Simulation summary

According to r2SCAN, IrCa2LiO6 (P2_1/c, #14) has a closest Ir–O contact distance of 1.89 Å, a closest Li–O contact distance of 2.03 Å and a closest Ca–O contact distance of 2.33 Å. According to r2SCAN+rVV10, C16H20Cl2FeMnN6O2 (P-1, #2) has a closest O–H contact distance of 0.98 Å, a closest C–H contact distance of 1.08 Å, a closest C–N contact distance of 1.32 Å, a shortest C–C bond length of 1.42 Å, a closest Fe–C contact distance of 2.04 Å and a closest H–Cl contact distance of 2.06 Å.